Relaxed structures from a DFT study of Ir on W's site at the ⟨100⟩ edge dislocation in W (Im-3m)

They can include metastable forms and reference structures, such as a clean host or a free molecule. Learned potentials proposed many of the starting structures, and made any amorphous part.

The defect in the dipole's cell (IrW587), relaxed in PBEsol with the first 380 atoms held:
588
Lattice="33.445 0 0 0.0809 31.2054 2.2307 0 0 8.9226" pbc="T T T"
W 2.45 0.112 2.232
W 15.821 0.064 2.232
W 5.795 0.27 2.232
W 12.425 0.322 2.232
W 9.115 0.389 2.233
W 24.232 1.835 2.231
W 20.968 1.888 2.232
W 27.504 1.912 2.231
W 30.802 2.045 2.232
W 17.658 2.068 2.232
W 0.664 2.185 2.232
W 3.999 2.333 2.232
W 14.274 2.309 2.232
W 7.396 2.539 2.232
W 10.779 2.627 2.232
W 22.636 4.068 2.231
W 25.859 4.076 2.231
W 19.402 4.161 2.232
W 29.096 4.163 2.231
W 16.137 4.323 2.232
W 32.348 4.284 2.231
W 2.171 4.414 2.232
W 12.809 4.541 2.233
W 5.481 4.56 2.232
W 8.957 4.834 2.232
W 21.084 6.326 2.231
W 24.266 6.288 2.231
W 27.449 6.329 2.231
W 17.896 6.437 2.232
W 30.641 6.422 2.231
W 0.392 6.541 2.232
W 14.69 6.59 2.232
W 3.595 6.667 2.232
W 11.393 6.681 2.233
W 6.807 6.814 2.232
W 22.718 8.534 2.231
W 25.854 8.534 2.232
W 19.59 8.608 2.232
W 28.993 8.598 2.231
W 16.487 8.743 2.232
W 32.126 8.707 2.232
W 1.792 8.837 2.232
W 13.454 8.913 2.232
W 4.85 8.987 2.232
W 7.802 9.185 2.233
W 10.563 9.183 2.232
W 21.205 10.814 2.231
W 24.3 10.77 2.231
W 27.401 10.803 2.231
W 18.135 10.932 2.232
W 30.495 10.9 2.231
W 0.12 11.032 2.232
W 15.109 11.109 2.232
W 3.159 11.185 2.232
W 12.132 11.34 2.232
W 6.156 11.366 2.233
W 9.147 11.52 2.232
W 31.969 13.237 2.232
W 1.557 13.392 2.232
W 13.679 13.516 2.232
W 4.576 13.559 2.232
W 7.603 13.698 2.233
W 10.657 13.694 2.232
W 33.437 15.603 2.232
W 3.022 15.76 2.233
W 6.063 15.893 2.233
W 9.124 15.944 2.233
W 12.184 15.875 2.233
W 1.46 17.969 2.232
W 4.512 18.101 2.233
W 7.584 18.179 2.233
W 10.661 18.172 2.233
W 2.935 20.306 2.233
W 6.028 20.403 2.233
W 9.13 20.437 2.233
W 1.303 22.499 2.233
W 4.436 22.608 2.233
W 7.576 22.673 2.232
W 10.712 22.672 2.233
W 2.789 24.784 2.233
W 5.981 24.877 2.233
W 9.164 24.918 2.233
W 1.082 26.922 2.233
W 4.334 27.044 2.233
W 7.571 27.131 2.233
W 10.794 27.138 2.233
W 32.765 29.021 2.232
W 2.628 29.161 2.232
W 5.926 29.295 2.233
W 12.462 29.318 2.232
W 9.198 29.371 2.233
W 30.98 31.095 2.232
W 0.782 0.036 4.463
W 4.119 0.189 4.463
W 14.101 0.205 4.463
W 7.46 0.346 4.463
W 10.766 0.388 4.463
W 22.601 1.844 4.462
W 25.863 1.861 4.462
W 19.317 1.969 4.462
W 29.15 1.976 4.462
W 32.454 2.115 4.462
W 15.971 2.182 4.463
W 2.324 2.257 4.463
W 5.684 2.424 4.463
W 12.457 2.529 4.462
W 9.075 2.605 4.463
W 21.022 4.102 4.462
W 24.245 4.059 4.462
W 27.475 4.113 4.462
W 17.77 4.238 4.462
W 30.719 4.221 4.462
W 0.532 4.348 4.462
W 14.488 4.428 4.463
W 3.808 4.481 4.462
W 7.179 4.674 4.463
W 10.594 4.912 4.462
W 22.674 6.297 4.462
W 25.855 6.3 4.462
W 19.489 6.374 4.462
W 29.042 6.37 4.462
W 16.29 6.512 4.463
W 32.237 6.48 4.462
W 1.988 6.603 4.462
W 5.187 6.731 4.463
W 13.061 6.655 4.463
W 8.479 6.904 4.462
W 24.284 8.525 4.462
W 21.151 8.563 4.462
W 27.423 8.559 4.462
W 30.56 8.65 4.462
W 18.032 8.67 4.462
W 0.24 8.77 4.463
W 14.951 8.826 4.463
W 3.329 8.908 4.463
W 11.968 9.009 4.462
W 6.335 9.067 4.464
W 9.197 9.36 4.463
W 22.75 10.782 4.462
W 25.85 10.777 4.462
W 28.95 10.845 4.462
W 19.666 10.865 4.462
W 16.614 11.014 4.463
W 32.033 10.962 4.462
W 1.644 11.107 4.463
W 13.614 11.212 4.463
W 4.661 11.273 4.463
W 7.637 11.475 4.463
W 10.658 11.481 4.463
W 30.446 13.166 4.462
W 0.043 13.313 4.463
W 15.179 13.408 4.463
W 3.068 13.475 4.463
W 6.085 13.639 4.463
W 12.176 13.619 4.463
W 9.13 13.722 4.463
W 31.923 15.524 4.463
W 1.507 15.683 4.463
W 4.54 15.831 4.463
W 13.7 15.797 4.463
W 7.59 15.933 4.464
W 10.656 15.926 4.463
W 33.387 17.894 4.463
W 2.984 18.04 4.463
W 12.194 18.133 4.463
W 6.046 18.15 4.464
W 9.123 18.187 4.464
W 1.396 20.244 4.463
W 4.48 20.361 4.463
W 7.579 20.429 4.463
W 10.68 20.424 4.464
W 2.869 22.557 4.463
W 6.007 22.647 4.463
W 9.146 22.681 4.463
W 1.193 24.726 4.463
W 4.387 24.836 4.464
W 7.574 24.906 4.463
W 10.756 24.91 4.463
W 32.898 26.858 4.463
W 2.711 26.986 4.463
W 5.955 27.093 4.463
W 9.185 27.148 4.463
W 12.408 27.104 4.463
W 0.975 29.091 4.463
W 4.28 29.231 4.463
W 14.113 29.237 4.463
W 7.566 29.345 4.463
W 10.829 29.363 4.463
W 29.31 31.017 4.463
W 32.647 31.17 4.463
W 2.45 0.112 6.693
W 15.821 0.064 6.694
W 5.795 0.27 6.694
W 12.425 0.322 6.694
W 9.115 0.389 6.694
W 24.232 1.835 6.693
W 20.968 1.888 6.693
W 27.504 1.912 6.693
W 30.802 2.045 6.693
W 17.658 2.068 6.693
W 0.664 2.185 6.693
W 3.999 2.333 6.693
W 14.274 2.309 6.694
W 7.396 2.539 6.694
W 10.779 2.627 6.694
W 22.636 4.068 6.693
W 25.859 4.076 6.693
W 19.402 4.161 6.693
W 29.096 4.163 6.693
W 16.137 4.323 6.693
W 32.348 4.284 6.693
W 2.171 4.414 6.693
W 12.809 4.541 6.694
W 5.481 4.56 6.694
W 8.957 4.834 6.694
W 21.084 6.326 6.693
W 24.266 6.288 6.693
W 27.449 6.329 6.693
W 17.896 6.437 6.693
W 30.641 6.422 6.693
W 0.392 6.541 6.693
W 14.69 6.59 6.693
W 3.595 6.667 6.693
W 11.393 6.681 6.694
W 6.807 6.814 6.693
W 22.718 8.534 6.693
W 25.854 8.534 6.693
W 19.59 8.608 6.693
W 28.993 8.598 6.693
W 16.487 8.743 6.693
W 32.126 8.707 6.693
W 1.792 8.837 6.693
W 13.454 8.913 6.693
W 4.85 8.987 6.694
W 7.802 9.185 6.694
W 10.563 9.183 6.694
W 21.205 10.814 6.693
W 24.3 10.77 6.692
W 27.401 10.803 6.693
W 18.135 10.932 6.693
W 30.495 10.9 6.693
W 0.12 11.032 6.693
W 15.109 11.109 6.693
W 3.159 11.185 6.693
W 12.132 11.34 6.693
W 6.156 11.366 6.694
W 9.147 11.52 6.694
W 31.969 13.237 6.693
W 1.557 13.392 6.693
W 13.679 13.516 6.694
W 4.576 13.559 6.694
W 7.603 13.698 6.694
W 10.657 13.694 6.694
W 33.437 15.603 6.694
W 3.022 15.76 6.694
W 6.063 15.893 6.694
W 9.124 15.944 6.694
W 12.184 15.875 6.694
W 1.46 17.969 6.694
W 4.512 18.101 6.694
W 7.584 18.179 6.694
W 10.661 18.172 6.694
W 2.935 20.306 6.694
W 6.028 20.403 6.694
W 9.13 20.437 6.694
W 1.303 22.499 6.694
W 4.436 22.608 6.694
W 7.576 22.673 6.694
W 10.712 22.672 6.694
W 2.789 24.784 6.694
W 5.981 24.877 6.694
W 9.164 24.918 6.694
W 1.082 26.922 6.694
W 4.334 27.044 6.694
W 7.571 27.131 6.694
W 10.794 27.138 6.694
W 32.765 29.021 6.693
W 2.628 29.161 6.694
W 5.926 29.295 6.694
W 12.462 29.318 6.694
W 9.198 29.371 6.694
W 30.98 31.095 6.693
W 0.782 0.036 8.924
W 4.119 0.189 8.924
W 14.101 0.205 8.925
W 7.46 0.346 8.925
W 10.766 0.388 8.925
W 22.601 1.844 8.924
W 25.863 1.861 8.924
W 19.317 1.969 8.924
W 29.15 1.976 8.924
W 32.454 2.115 8.924
W 15.971 2.182 8.924
W 2.324 2.257 8.924
W 5.684 2.424 8.925
W 12.457 2.529 8.924
W 9.075 2.605 8.925
W 21.022 4.102 8.924
W 24.245 4.059 8.924
W 27.475 4.113 8.924
W 17.77 4.238 8.924
W 30.719 4.221 8.924
W 0.532 4.348 8.924
W 14.488 4.428 8.925
W 3.808 4.481 8.924
W 7.179 4.674 8.924
W 10.594 4.912 8.924
W 22.674 6.297 8.924
W 25.855 6.3 8.924
W 19.489 6.374 8.924
W 29.042 6.37 8.923
W 16.29 6.512 8.924
W 32.237 6.48 8.924
W 1.988 6.603 8.924
W 5.187 6.731 8.925
W 13.061 6.655 8.925
W 8.479 6.904 8.924
W 24.284 8.525 8.924
W 21.151 8.563 8.924
W 27.423 8.559 8.924
W 30.56 8.65 8.924
W 18.032 8.67 8.924
W 0.24 8.77 8.924
W 14.951 8.826 8.924
W 3.329 8.908 8.924
W 11.968 9.009 8.924
W 6.335 9.067 8.925
W 9.196 9.36 8.925
W 22.75 10.782 8.924
W 25.85 10.777 8.924
W 28.95 10.845 8.924
W 19.666 10.865 8.924
W 16.614 11.014 8.925
W 32.033 10.962 8.924
W 1.644 11.107 8.925
W 13.614 11.212 8.924
W 4.661 11.273 8.925
W 7.637 11.475 8.925
W 10.658 11.481 8.925
W 30.446 13.166 8.924
W 0.043 13.313 8.925
W 15.179 13.408 8.924
W 3.068 13.475 8.924
W 6.085 13.639 8.925
W 12.176 13.619 8.925
W 9.13 13.722 8.925
W 31.923 15.524 8.924
W 1.507 15.683 8.924
W 4.54 15.831 8.924
W 13.7 15.797 8.924
W 7.59 15.933 8.924
W 10.656 15.926 8.924
W 33.387 17.894 8.923
W 2.984 18.04 8.924
W 12.194 18.133 8.924
W 6.046 18.15 8.924
W 9.123 18.187 8.924
W 1.396 20.244 8.924
W 4.48 20.361 8.924
W 7.579 20.429 8.924
W 10.68 20.424 8.924
W 2.869 22.557 8.924
W 6.007 22.647 8.924
W 9.146 22.681 8.924
W 1.193 24.726 8.924
W 4.387 24.836 8.924
W 7.574 24.906 8.924
W 10.756 24.91 8.924
W 32.898 26.858 8.924
W 2.711 26.986 8.924
W 5.955 27.093 8.924
W 9.185 27.148 8.924
W 12.408 27.104 8.924
W 0.975 29.091 8.924
W 4.28 29.231 8.924
W 14.113 29.237 8.924
W 7.566 29.345 8.924
W 10.829 29.363 8.924
W 29.31 31.017 8.923
W 32.647 31.17 8.924
W 22.77 13.034 2.231
W 25.847 13.029 2.231
W 19.71 13.132 2.232
W 28.917 13.108 2.231
W 16.682 13.303 2.232
W 21.246 15.326 2.232
W 24.308 15.264 2.232
W 27.367 15.319 2.231
W 18.218 15.499 2.232
W 30.406 15.45 2.232
W 15.21 15.703 2.232
W 22.773 17.505 2.232
W 25.827 17.511 2.231
W 19.741 17.671 2.232
W 28.848 17.655 2.232
W 31.869 17.817 2.232
W 16.744 17.901 2.232
W 13.719 18.073 2.232
W 24.277 19.686 2.232
W 21.285 19.824 2.232
W 27.251 19.863 2.231
W 30.259 20.026 2.232
W 18.324 20.098 2.232
W 33.306 20.175 2.232
W 15.296 20.277 2.232
W 12.225 20.393 2.232
Ir 22.777 21.948 2.231
W 25.547 22.053 2.231
W 28.549 22.225 2.232
W 20.012 22.285 2.232
W 31.628 22.37 2.232
W 16.959 22.462 2.232
W 13.843 22.599 2.232
W 26.617 24.394 2.232
W 22.112 24.483 2.231
W 29.835 24.538 2.232
W 18.752 24.611 2.232
W 33.038 24.664 2.232
W 15.538 24.767 2.232
W 12.347 24.881 2.232
W 24.496 26.37 2.232
W 20.659 26.633 2.231
W 27.956 26.645 2.232
W 31.26 26.791 2.232
W 17.303 26.878 2.232
W 14.031 27.045 2.232
W 22.663 28.572 2.231
W 26.04 28.673 2.232
W 19.173 28.885 2.232
W 29.434 28.876 2.232
W 15.776 29.136 2.232
W 24.316 30.818 2.231
W 21.007 30.88 2.232
W 27.635 30.939 2.232
W 17.613 31.138 2.232
W 24.308 13.02 4.462
W 21.237 13.072 4.462
W 27.384 13.06 4.462
W 18.192 13.21 4.462
W 22.775 15.281 4.463
W 25.84 15.277 4.463
W 19.728 15.403 4.463
W 28.889 15.38 4.462
W 16.713 15.601 4.463
W 24.298 17.494 4.461
W 21.252 17.581 4.462
W 27.338 17.58 4.462
W 30.357 17.737 4.462
W 18.249 17.797 4.464
W 15.238 17.995 4.463
W 22.766 19.722 4.458
W 25.773 19.759 4.461
W 28.756 19.942 4.46
W 19.819 19.992 4.459
W 31.78 20.101 4.462
W 16.817 20.191 4.46
W 13.764 20.342 4.463
W 24.193 21.889 4.457
W 21.453 22.201 4.504
W 27.067 22.15 4.459
W 30.091 22.299 4.463
W 18.485 22.38 4.463
W 33.187 22.436 4.462
W 15.402 22.537 4.464
W 12.28 22.644 4.462
W 24.994 24.313 4.491
W 20.387 24.547 4.457
W 28.248 24.476 4.46
W 31.443 24.602 4.463
W 17.145 24.693 4.461
W 13.943 24.833 4.462
W 22.875 26.257 4.453
W 26.272 26.543 4.464
W 29.626 26.726 4.462
W 18.947 26.775 4.46
W 15.664 26.967 4.462
W 24.361 28.599 4.461
W 20.978 28.665 4.459
W 27.753 28.788 4.461
W 17.464 29.021 4.461
W 31.108 28.951 4.462
W 22.664 30.815 4.462
W 25.971 30.863 4.463
W 19.331 30.999 4.462
W 22.77 13.034 6.693
W 25.847 13.029 6.693
W 19.711 13.132 6.693
W 28.917 13.107 6.693
W 16.683 13.303 6.693
W 21.247 15.331 6.693
W 24.306 15.267 6.693
W 27.365 15.321 6.693
W 30.406 15.449 6.693
W 18.219 15.502 6.693
W 15.209 15.702 6.693
W 22.773 17.52 6.693
W 25.823 17.52 6.692
W 19.749 17.686 6.693
W 28.848 17.655 6.693
W 31.869 17.817 6.693
W 16.745 17.9 6.693
W 13.719 18.073 6.693
W 24.278 19.707 6.693
W 21.29 19.859 6.693
W 27.261 19.853 6.693
W 30.263 20.024 6.693
W 18.318 20.093 6.693
W 33.307 20.174 6.693
W 15.295 20.274 6.693
W 12.225 20.393 6.694
W 22.852 21.994 6.693
W 25.62 22.043 6.692
W 28.577 22.222 6.693
W 19.953 22.291 6.693
W 31.636 22.368 6.693
W 16.935 22.463 6.693
W 13.838 22.599 6.694
W 26.638 24.402 6.693
W 22.056 24.521 6.692
W 29.837 24.539 6.694
W 18.74 24.62 6.693
W 33.038 24.665 6.693
W 15.537 24.77 6.693
W 12.347 24.881 6.694
W 24.483 26.383 6.693
W 20.631 26.656 6.693
W 27.962 26.653 6.693
W 31.261 26.793 6.693
W 17.296 26.883 6.693
W 14.029 27.045 6.693
W 22.656 28.57 6.693
W 26.041 28.673 6.693
W 19.159 28.894 6.693
W 29.436 28.877 6.693
W 15.774 29.137 6.693
W 24.315 30.816 6.693
W 21.008 30.878 6.693
W 27.636 30.939 6.693
W 17.61 31.14 6.693
W 24.308 13.02 8.923
W 21.237 13.072 8.923
W 27.384 13.06 8.923
W 18.192 13.211 8.924
W 22.775 15.281 8.923
W 25.84 15.277 8.923
W 19.728 15.403 8.923
W 28.889 15.38 8.923
W 16.713 15.601 8.923
W 24.299 17.494 8.925
W 21.252 17.582 8.924
W 27.338 17.58 8.923
W 30.357 17.737 8.924
W 18.249 17.797 8.923
W 15.237 17.995 8.924
W 22.765 19.722 8.929
W 25.773 19.759 8.925
W 28.756 19.942 8.926
W 19.819 19.992 8.928
W 31.78 20.101 8.924
W 16.817 20.191 8.925
W 13.764 20.342 8.924
W 24.193 21.888 8.928
W 21.452 22.202 8.882
W 27.067 22.151 8.926
W 30.091 22.299 8.923
W 18.484 22.38 8.924
W 33.187 22.436 8.925
W 15.401 22.537 8.924
W 12.28 22.644 8.925
W 24.993 24.313 8.896
W 20.387 24.547 8.928
W 28.248 24.476 8.926
W 31.443 24.602 8.924
W 17.145 24.693 8.926
W 13.943 24.833 8.924
W 22.876 26.256 8.935
W 26.272 26.543 8.923
W 29.627 26.726 8.925
W 18.947 26.775 8.926
W 15.664 26.967 8.925
W 24.361 28.599 8.924
W 20.978 28.665 8.928
W 27.753 28.788 8.925
W 17.464 29.022 8.925
W 31.108 28.951 8.924
W 22.664 30.815 8.923
W 25.971 30.864 8.923
W 19.331 30.999 8.924
